Calculated properties

With DFT-LDA, we obtain for CrMoO6 (space group P4/mmm, #123) a theoretical energy band gap of 0.0 eV. Calculations on C3HfNTa4 (space group Cm, #8) (+1% uniaxial strain along [100], other dimensions held) with PET-OMAD-S (machine-learned potential) yield a strain energy of 1.591 meV/atom and an axial stress under uniaxial loading (tensile positive) of 4.153 GPa.